First-principles data

When nitrogen-site carbon (next to 3 Mg and 2 Sn) in hexagonal MgSnN2 [No. 187] (substituted fraction x = 1/16) is calculated with PBE, the lattice constant a is 3.755 Å, the lattice constant c is 4.410 Å, the mean distance from the doped site to its 5 nearest neighbours is 2.234 Å and the change in volume per atom is 1.230 %. When indium-site lead in trigonal InGa3Te4 [No. 156] (substituted fraction x = 1/4) is calculated with PBE+D3(BJ), the lattice constant a is 4.131 Å, the lattice constant c is 16.93 Å, the mean distance from the doped site to its 4 nearest neighbours is 2.913 Å and the change in volume per atom is 0.527 %. When carbon-site nitrogen (site 1 of 2) in orthorhombic SiC [No. 36] (-1% equibiaxial strain parallel to (10-10), N doping level 25%) is calculated with PBEsol, the lattice constant a is 3.053 Å, the lattice constant b is 5.336 Å, the lattice constant c is 9.993 Å, the mean distance from the doped site to its 4 nearest neighbours is 1.890 Å and the change in volume per atom is -0.481 %. When rock-salt RbF [Fm-3m] is calculated with r2SCAN, the lattice constant a is 5.636 Å, the density is 3.876 g/cm³, the mean distance to the nearest neighbour is 2.818 Å and the shortest distance between two atoms is 2.818 Å. Experiment gives it a = 5.652 Å (fcc, 298 K) and a density of 3.8665 g/cm³ (NaCl structure). When hexagonal TiMoTe4 [No. 187] is calculated with rev-vdW-DF2, the lattice constant a is 3.625 Å and the lattice constant c is 13.73 Å. When magnesium-site cadmium (site 6 of 7) in orthorhombic Mg10InAs [No. 38] (Cd doping level: 10%) is calculated with PBEsol, the lattice constant a is 9.969 Å, the lattice constant b is 3.270 Å, the lattice constant c is 15.89 Å, the mean distance from the doped site to its 12 nearest neighbours is 3.104 Å and the change in volume per atom is -0.959 %. When indium-site silver (site 1 of 3) in rhombohedral Pt2In3Sn [No. 160] (Ag doping level: 8.33%) is calculated with PBE, the lattice constant a is 4.582 Å, the lattice constant c is 22.44 Å, the mean distance from the doped site to its 4 nearest neighbours is 2.844 Å and the change in volume per atom is -0.993 %. We ran PBEsol on Zr2TiPtSi4 [Pm] (under -2% of biaxial strain in the (001) plane (on the ordered crystal's own axes)) and found that its lattice constant a is 4.974 Å, its lattice constant b is 3.655 Å and its lattice constant c is 7.060 Å.